DFT results

According to r2SCAN+rVV10 on rescaled r2SCAN geometries, B migration by the interstitial mechanism in CuAl2 (I4/mcm) (remark: not checked against measurements) has a migration barrier for diffusion along [001] (without zero-point energy) of 0.31 eV and a migration barrier for diffusion along [001] (with zero-point energy from r2SCAN) of 0.28 eV.

At the DFT-r2SCAN level, B migration by the interstitial mechanism in Ru (P63/mmc) (remark: this method missed its lab check on diffusivities) shows a migration barrier for diffusion along [001] (without zero-point energy) of 1.74 eV and a migration barrier for diffusion along [001] (with zero-point energy) of 1.72 eV.